DFT results

Task: estimate the GGA-PBEsol result for intermetallic Mn5Pt2Pd3 (space group P2/m, No. 10) (under biaxial strain of +3.6% in the (010) plane).
Answer: total magnetic moment per atom 2.21 Bohr magnetons per atom

Task: estimate the r²SCAN result for BaPbZr2O6 (space group P4/mmm) (remark: doubtful).
Answer: directional harmonic mean hole mass ⟨1/mh*⟩⁻¹ 1.552 m_0

Q: What does GGA-PBE give for intermetallic NbCo2Ti (space group P4/mmm, No. 123)?
A: The ρ_calc is 7.953 g/cm³, the average nearest-neighbor distance ⟨dNN⟩ is 2.552 Å, the a-axis length is 2.846 Å, the cell length c is 6.667 Å and the average of the 8 shortest interatomic distances from the Ti site is 2.486 Å.

Task: estimate the rSCAN result for a freestanding sheet of ordered Sn0.5Ge0.5Se0.5Te0.5 (+0.8% in-plane uniaxial strain perpendicular to the shortest lattice vector).
Answer: computed E_gap 0.80 eV

Q: What does GLLB-SC give for PbZrO2Se (space group P4mm) (-2% biaxial strain in the (100) plane) (remark: doubtful)?
A: The conduction-band effective mass is 0.64 m_0.

Q: What does GGA-PBE give for CaSrNCl (space group R3m, No. 160)?
A: The formation energy per atom is -1.49 eV/atom.

Task: estimate the GGA-PBEsol result for Hf2Dy2O7 pyrochlore (uniaxially strained by +1% along [110]) (remark: doubtful).
Answer: strain energy -11.34 meV per atom

Task: estimate the rev-vdW-DF2 result for Bi2RuFeO6 (bismuth ruthenium iron oxide) (space group Pmm2, No. 25) (remark: doubtful).
Answer: a-axis length 3.806 Å, unit cell dimension b 7.581 Å, cell length c 4.630 Å, ρ_calc 8.340 g/cm³, average nearest-neighbor distance ⟨dNN⟩ 1.999 Å and shortest O–X distance (X in the first shell) 1.842 Å